Ru(EtCp)2 adsorbed on Al-terminated RuAl(100) precovered with 1.9 CH3CH(CH2)CH3 per nm² (1.61 nm² cell) was studied in rev-vdW-DF2, where its Bader charge on the adsorbate (net) equals -0.11 e, its change in surface work function after adsorption equals -0.36 eV and its highest harmonic wavenumber of the adsorbate equals 3146 cm^-1.
H adatom on Rh(111) precovered with 9.9 H atoms per nm² (1.01 nm² cell) was studied in rev-vdW-DF2, where its Bader charge on the adsorbate (net) equals -0.14 e, its change in surface work function after adsorption equals -0.01 eV and its highest harmonic wavenumber of the adsorbate equals 1147 cm^-1.